{"formula": "chalcopyrite CuAlS2", "xc": "GW (G0W0@r2SCAN)", "computed least direct gap [eV]": 3.32, "computed band gap with spin-orbit coupling [eV]": 3.31, "computed least direct gap with spin-orbit coupling [eV]": 3.31, "experimental value": "band gap = 3.46 eV (chalcopyrite), band gap = 3.45 eV"}